{"compound": "hexagonal Sn3Cu2", "space_group": "No. 194", "system": "(0001) surface plane, 18.8 Å slab", "method": "BEEF-vdW", "theoretical band gap [eV]": 0.0}
{"compound": "orthorhombic AlInAsSb", "space_group": "No. 31", "system": "(110) surface plane, 3.7 Å slab", "method": "SCAN", "theoretical band gap [eV]": 1.8}